r2SCAN on HSE06 geometries run on GaN, pair made of Si incorporated on the Ga sublattice and Mn incorporated on the Ga sublattice, charge +1, spin 2, about Cs symmetry, nucleus: Ga with 4 N at 1.94 to 1.98 Å, 3.19 Å from the atom with the most spin finished: C_Q(⁶⁹Ga) = 8.53 MHz, net unpaired spin inside the atomic Voronoi polyhedron = 0.006 electrons
HSE06 run on β-Ga₂O₃ in C2/m, monoclinic, pair made of Fe incorporated on the Ga sublattice and Al incorporated on the Ga sublattice, charge +1, spin 2, on the Ga site with 6 O at a mean 2.00 Å and the Ga site with 6 O at a mean 2.00 Å, about C1 symmetry, nucleus: Ga with 4 O at 1.82 to 1.90 Å, 3.29 Å from the atom with the most spin (remark: the ground state is unsure) finished: C_Q(⁶⁹Ga) = 21.0 MHz, nuclear quadrupole coupling asymmetry η = 0.26, net unpaired spin inside the atomic Voronoi polyhedron = 0.005 electrons, s-orbital spin population in the atom's PAW sphere = 0.002 electrons, p-orbital spin population in the atom's PAW sphere = 0.003 electrons, d contribution to the site's PAW-sphere spin magnetisation = 0.001 electrons